DFT results

Task: estimate the r²SCAN+rVV10 result for the etch step COF2(g) → COF (on 2 Si) + F (on 1 Si) (COF2 breaking its C-F bond) on bare Si(100), with buckled dimers (p(2×2)) (1.18 nm² cell).
Answer: zero-point correction to the activation barrier (from the adsorbed state) -0.03 eV, zero-point correction to the transition-state energy (relative to the separated reactants) -0.01 eV, zero-point correction to the adsorption energy before reaction 0.02 eV and zero-point correction to the reaction energy (from the separated reactants to the product) 0.00 eV

Q: What does r²SCAN+rVV10 give for the reaction SbH3(g) → SbH2* + H* (dissociative adsorption) at neighbouring atoms of two dimers in one row (bare Ge and bare Ge) on clean Ge(001)-(2×1) (cell cross-section 2.56 nm² parallel to the surface)?
A: The zero-point correction to the activation barrier (from the adsorbed state) is -0.08 eV, the zero-point correction to the transition-state energy (relative to the separated reactants) is -0.03 eV, the zero-point correction to the adsorption energy before reaction is 0.05 eV and the zero-point correction to the reaction energy (from the separated reactants to the product) is 0.06 eV.

Task: estimate the r²SCAN+rVV10 result for the reaction BH3(g) → BH2* + H* (dissociative adsorption; BH2 goes to the Ge atom and H to the Ga atom) at the two atoms of one dimer (bare Ge and bare Ga) on clean Ge(001)-(2×1) (cell cross-section 2.56 nm² parallel to the surface).
Answer: zero-point correction to the activation barrier (from the adsorbed state) -0.08 eV, zero-point correction to the transition-state energy (relative to the separated reactants) 0.01 eV, zero-point correction to the adsorption energy before reaction 0.09 eV and zero-point correction to the reaction energy (from the separated reactants to the product) 0.03 eV

Q: What does r²SCAN+rVV10 give for the reaction NH2* + H* → NH3(g) (recombinative desorption) at two neighbouring top atoms (Ga-NH2 and Ga-H) on biaxially strained (+1.5%) GaN(0001) with H termination outside the reaction site (θ_H = 0.75 ML, cell area 1.08 nm²)?
A: The zero-point correction to the activation barrier is -0.05 eV and the zero-point correction to the reaction energy (to the separated products) is 0.01 eV.